Calculated properties

Si (P21/m), (010) surface, 11.5 Å film, hydrogen-capped
functional: TASK
VBM depth below vacuum: 4.94 eV

Ti3Pt2Zn (Pmma), V substituting for Ti (next to 4 Pt, 4 Ti and 4 Zn), 1 in 12
functional: HSE06
remark: doubtful
substitutional energy: 0.19 eV

rocksalt cadmium oxide, Na-for-Cd substitution, 3.7% Na doping
functional: r2SCAN
unit cell dimension a: 4.700 Å
⟨d$_{NN}$⟩ (dopant site, 6-fold coordination): 2.413 Å
volumetric strain based on volume per atom: -0.391 %

BaSe$_{3}$ (barium triselenide) (Pc, no. 7), neutral vacancy on the Ba sublattice, supercell size: 32 atoms
functional: PBEsol
mean outward displacement of first-shell atoms from the defect site: -0.082 Å
largest displacement magnitude among host-lattice atoms: 0.290 Å